First-principles data

crystal, space group, case, functional, remark, result
orthorhombic ReCoP(010), "Pnma, #62", 3.8 Å thick, vdW-DF-C09, -, density of states N(E) averaged over approximately EF ± 0.2 eV 1.012 states/eV per atom
monoclinic RuNi₃N, "C2/m, #12", -, GGA-PBE, -, density of states N(E) averaged over approximately EF ± 0.2 eV 0.801 states/eV per atom
C40 NbSi₂, -, -, r²SCAN+rVV10, -, density of states N(E) averaged over approximately EF ± 0.2 eV 0.327 states/eV per atom
Ga-I(010), -, 7.6 Å thick, LDA, -, density of states N(E) averaged over approximately EF ± 0.2 eV 0.408 states/eV per atom
YLuAsBi, R3m, -, GGA-PBE, -, density of states N(E) averaged over approximately EF ± 0.2 eV 0.181 states/eV per atom; average vF 6.594 10⁵ m/s
HfTiN2, P4/mmm, "(110) surface, 6.6 Å film", GGA-PBE, -, density of states N(E) averaged over approximately EF ± 0.2 eV 0.430 states/eV per atom
GeSiC, P3m1, "(11-20) surface, 6.6 Å film", GGA-PBE, -, density of states N(E) averaged over approximately EF ± 0.2 eV 0.213 states/eV per atom
hexagonal Mg₃Au(0001), "P6₃/mmc, #194", 12.9 Å thick, LDA+SOC, -, density of states N(E) averaged over approximately EF ± 0.2 eV 0.352 states/eV per atom
trigonal InAuPdSn(112̄0), "P3m1, #156", 4.2 Å thick, r²SCAN, doubtful, density of states N(E) averaged over approximately EF ± 0.2 eV 0.415 states/eV per atom
orthorhombic TaNbAsP(010), "Imm2, #44", 8.5 Å thick, r²SCAN, -, density of states N(E) averaged over approximately EF ± 0.2 eV 0.676 states/eV per atom
α-Ti, "P6₃/mmc, #194", -, AM05, -, density of states N(E) averaged over approximately EF ± 0.2 eV 1.090 states/eV per atom; average vF 2.715 10⁵ m/s
ZnSnAsSb, R3m, -, BLYP, doubtful, density of states N(E) averaged over approximately EF ± 0.2 eV 0.043 states/eV per atom
tetragonal HfZrN₂(001), "I4₁/amd, #141", 6.8 Å thick, vdW-DF-cx, -, density of states N(E) averaged over approximately EF ± 0.2 eV 0.320 states/eV per atom
hexagonal LaPtIn(101̄0), "P6̄2m, #189", 19.8 Å thick, GGA-PBEsol, -, density of states N(E) averaged over approximately EF ± 0.2 eV 0.774 states/eV per atom
rock-salt ZrN, -, -, GGA-PBEsol, -, density of states N(E) averaged over approximately EF ± 0.2 eV 0.324 states/eV per atom; average vF 10.42 10⁵ m/s
tetragonal NbRh(110), "P4/mmm, #123", 6.0 Å thick, optB88-vdW, -, density of states N(E) averaged over approximately EF ± 0.2 eV 1.075 states/eV per atom
rhombohedral MnFe₃(112̄0), "R3̄m, #166", 7.2 Å thick, GGA-PBEsol, doubtful, density of states N(E) averaged over approximately EF ± 0.2 eV 1.781 states/eV per atom
monoclinic ReCoSi₂(001), "P2₁, #4", 9.3 Å thick, GGA-PBEsol, -, density of states N(E) averaged over approximately EF ± 0.2 eV 0.760 states/eV per atom
Heusler VMn₂Al(110), -, 10.1 Å thick, GGA-PBEsol, doubtful, density of states N(E) averaged over approximately EF ± 0.2 eV 0.882 states/eV per atom; spin polarization around the Fermi energy -39.56 %; maximum local spin moment 2.321 μ_B
orthorhombic TiNbSi₄, "Amm2, #38", -, GGA-PBE, -, density of states N(E) averaged over approximately EF ± 0.2 eV 0.436 states/eV per atom
tetragonal Fe₂PCl, "P4mm, #99", -, r²SCAN+rVV10, doubtful, density of states N(E) averaged over approximately EF ± 0.2 eV 0.602 states/eV per atom; average vF 2.746 10⁵ m/s
Ta2NbC3, P-3m1, "(10-10) surface, 11.0 Å film", GGA-PBE, -, density of states N(E) averaged over approximately EF ± 0.2 eV 0.416 states/eV per atom
HfNbC2, Pmmn, "(010) surface, 6.9 Å film", GGA-PBE, -, density of states N(E) averaged over approximately EF ± 0.2 eV 0.311 states/eV per atom
orthorhombic CoNiGeSi(010), "Pmn2₁, #31", 15.8 Å thick, GGA-PBEsol, -, density of states N(E) averaged over approximately EF ± 0.2 eV 0.647 states/eV per atom